a Si vacancy near the interface of SiO2 on Si0.75Ge0.25(110) strained to Si, 0.8 Å into the Si0.75Ge0.25 from interface 2, at a site bonded to 1 O + 3 Si | r²SCAN (remark: one site in one model; shallow levels aren't counted; includes a wider rearrangement of the stack) | thermodynamically stable charge state for all Fermi levels in the Si0.75Ge0.25 gap: 0.00 e
B on Si's site near the interface of pseudomorphic Si0.75Ge0.25 on Si(001), 3.4 Å into the Si0.75Ge0.25 from interface 1 | HSE (remark: one site in one model; shallow levels aren't counted) | thermodynamically stable charge state for all Fermi levels in the Si0.75Ge0.25 gap: -1 e